Simulation summary

r2SCAN+rVV10 run on rhombohedral TlYTe₂(0001) surface (R3̄m) finished: surface formation energy = 0.32 J/m^2
r2SCAN+rVV10 run on 1T-PtS₂ (P3̄m1) finished: bulk modulus B0 = 50 GPa
the study of a defect in HSE06 (with r2SCAN+rVV10's lattice and size correction) run on orthorhombic CsNa₂AuS₂ (Pnnm), Sm atom occupying a Na lattice site finished: donor level below the CBM (HSE06) = 1.06 eV, HSE06 energy separation between the deepest defect level and the nearest band edge = 1.06 eV
r2SCAN meta-GGA run on rhombohedral Y₂AgS(101̄7) surface (R3̄m) finished: E_vac − EF = 3.10 eV
HSE06 hybrid DFT run on clinopyroxene ZnSiO3 (C2/c) finished: calculated direct band gap = 5.71 eV
r2SCAN meta-GGA run on monoclinic Bi₇Al₈Mo(BO₃)₁₆ (C2) finished: bulk modulus B0 = 31 GPa
r2SCAN+D4 run on rhombohedral Hf₂PSe₂ (R3̄m) finished: density ρ = 8.17 g/cm^3, formation energy with respect to competing phases = 16 meV per atom, density of states at the Fermi energy = 0.25 per eV per atom
r2SCAN meta-GGA run on PdCu2Zn5 (I4/mmm) finished: ΔHf = -0.23 eV atom⁻¹
GGA-PBEsol run on orthorhombic ordered Zr₀.₂₅Ti₀.₇₅N (Cmmm) finished: density ρ = 6.06 g/cm^3, formation energy with respect to competing phases = 49 meV per atom, density of states at the Fermi energy = 0.41 per eV per atom
r2SCAN, without spin-orbit coupling, over all directions run on rhombohedral ordered Mg₀.₈Hg₀.₂S (R3m) finished: electron band mass = 0.30 mₑ
r2SCAN meta-GGA run on orthorhombic MgCoNi (Amm2) (remark: 40% if the elements aren't told apart) finished: fractional area of the dominant set of symmetry-equivalent faces on the Wulff polyhedron = 27 %
r2SCAN meta-GGA run on monoclinic Rh₄SnSb₃ (Pm) finished: shear modulus μ = 62 GPa, elastic modulus = 163 GPa
HSE06 hybrid DFT run on cubic ZrV₂O₇ (Pa3̄) finished: calculated direct band gap = 4.08 eV, bandgap calculated with spin–orbit coupling (SOC) = 4.05 eV; vs measured: optical gap = 2.05 eV (ceramic, 298 K, UV-vis absorption)
r2SCAN+rVV10 run on cubic Cd₃BeSe₄ (P4̄3m), F interstitial (remark: may include the filling of a band) finished: single-atom fluorine binding energy in the host = 2.34 eV
r2SCAN meta-GGA run on Rb2O2 (Immm) finished: elongation of the crystal's equilibrium form = 1.818, ECS flatness = 1.06, fractional area of the dominant set of symmetry-equivalent faces on the Wulff polyhedron = 74 %, Wulff-averaged surface energy = 0.21 J/m^2, formation energy at a particle size of 5 nm = -1.082 eV atom⁻¹, equilibrium morphology sphericity = 0.80
r2SCAN meta-GGA run on rhombohedral Mn₂NiPtSb₂ (R3m) finished: volume per atom = 18.5 Å^3/atom